cesium strontium indium sulfide (CsSrInS3) (space group Cmcm) / vdW-DF3-opt2 / energy of formation: -1.40 eV/atom
calcium cobalt titanium oxide (CaCoTi2O6) (space group R3) / r²SCAN+U (remark: without LO-TO splitting) / top optical phonon: 802 cm-1
lead zirconium tin selenide (PbZr2SnSe6) (space group R-3) / r2SCAN meta-GGA / calculated band gap: 0.88 eV
Rh2B (space group P63/mmc) / r2SCAN meta-GGA / density: 10.43 g/cm³ / cohesive energy: 5.94 eV/atom / states at Fermi level: 0.781 per eV per atom
SrCrO4 (space group I41/a) / r2SCAN meta-GGA / density: 4.08 g/cm³ / cohesive energy: 5.31 eV/atom; vs experimental value: SrCrO4 (monoclinic, P21/c): density = 3.895 g/cm³ (288 K)
Cu5 Hg1 Se4 Sn2 Te4 (space group P-42m), wavelength: 633, thickness: 10 / r²SCAN, from the optical spectrum / plasma energy of the free electrons: 1.79 eV
barium palladium phosphide (BaPd2P4) (space group I4/mmm), element: Ba / a learned potential, harmonic, on a structure that the potential relaxed and DFT didn't / lowest optical phonon at Γ (negative if imaginary) by a learned potential: 77 cm⁻¹ / highest phonon at Γ without the LO shift by a learned potential: 493 cm⁻¹ / lowest phonon among the waves that double the cell (negative if imaginary) by a learned potential: 55 cm⁻¹ / most imaginary phonon (negative, or 0 if there is none) by a learned potential: 0 cm⁻¹ / top of the phonon spectrum by a learned potential: 500 cm⁻¹ / mean phonon frequency by a learned potential: 219 cm⁻¹
silver mercury vanadium oxide (Ag3HgVO4) (space group P1) / HSE06 hybrid DFT / complexity factor of the holes in HSE06: 1.3 / hole mass in HSE06, in the lightest direction: 0.49 mₑ / hole mass in HSE06, in the heaviest direction: 2.00 mₑ / least vertical distance from the holes' band to the next, near its edge, in HSE06: 0.05 eV / assured complexity factor of the holes in HSE06: 1.3 / assured density-of-states mass of the holes in HSE06: 1.03 mₑ
CoBe8Ga (space group R-3m) / r2SCAN meta-GGA / calculated band gap: 0.00 eV
cesium vanadium selenide (Cs4VSe4) (space group I41/acd) / r2SCAN meta-GGA / energy of formation: -1.30 eV/atom
magnesium titanium tantalum nitride (Mg4Ti2Ta3N9) (space group P-3m1) / r2SCAN meta-GGA / shear modulus: 169 GPa / Young's modulus: 409 GPa
K7Ba5Cu7O12 (space group Cm) / r²SCAN+U / shear modulus: 22 GPa / Young's modulus: 58 GPa
lithium yttrium oxide (LiY2O3) (space group Immm) / r2SCAN meta-GGA / bulk modulus: 156 GPa
Y-Pt-In compound Y2PtIn8 (space group P4/mmm) / r2SCAN meta-GGA / volume: 23.8 Å³/atom
scandium hafnium nitride (ScHfN2) (space group R-3m), spin-orbit: if heavy / the bands' velocities (r²SCAN, with PBEsol's spin-orbit correction) / plasma energy in r2SCAN, with any correction for spin-orbit coupling: 6.74 eV
Ag2 Cu1 Ge4 Li5 Mg4 Te16 (space group P-4) / r2SCAN meta-GGA / net moment: 0.00 μB/atom
beryllium platinum oxide (BePtO3) (space group R-3c), (11-23) slab / r2SCAN meta-GGA / work function: 6.48 eV
thorium tin nitride (ThSn2N) (space group P4/nmm) / r²SCAN+rVV10 / density: 8.35 g/cm³ / energy above competing phases: 204 meV/atom / cohesive energy: 5.37 eV/atom / states at Fermi level: 0.59 per eV per atom
LiMgZr4N6 (space group Pmmm) / phonons alone in r²SCAN, at 300 K / mean free path of electrons at 300 K in r2SCAN: 8.4 nm
tantalum tungsten nitride (TaWN2) (space group Pnma) / r2SCAN meta-GGA / volume: 10.5 Å³/atom
zinc thorium nitride (ZnThN2) (space group Pnma) / r2SCAN meta-GGA / lattice thermal conductivity along a at 300 K by the Boltzmann equation in r2SCAN: 4.80 W/(m K) / lattice thermal conductivity along b at 300 K by the Boltzmann equation in r2SCAN: 7.66 W/(m K) / lattice thermal conductivity along c at 300 K by the Boltzmann equation in r2SCAN: 5.38 W/(m K) / free path beyond which half of the heat is carried at 300 K by the Boltzmann equation in r2SCAN: 40.3 nm / mean lattice thermal conductivity with one isotope of each element at 300 K by the Boltzmann equation in r2SCAN: 6.00 W/(m K) / share of the heat-carrying phonons' scattering that is by four-phonon collisions at 300 K by the Boltzmann equation in r2SCAN: 5.3 %
iron oxide (Fe3O5) (space group C2/c) / r²SCAN+U / density: 4.99 g/cm³ / energy above competing phases: 88 meV/atom / states at Fermi level: 0.01 per eV per atom
HgCd3SnTe6 (space group Cc) / HSE06 hybrid DFT / calculated least direct gap: 0.64 eV / density: 6.04 g/cm³
Ra5ThAu2Hg2 (space group P4/mmm) / anisotropic Eliashberg theory in PBEsol / superconducting temperature by anisotropic Eliashberg theory: 1.2 K